Computed values

monoclinic Sn₂ZrS₂Te₂Se₂ (C2/m, No. 12) / rev-vdW-DF2 / DOS near EF (about ±0.2 eV): 0.294 states/eV per atom
tetragonal Pb₂Fe₅Ge (I4/mmm, No. 139) / rMS-RPBEl / DOS near EF (about ±0.2 eV): 0.690 states/eV per atom / spin polarization near the Fermi level: -26.81 % / maximum atom-resolved spin moment: 2.751 μ_B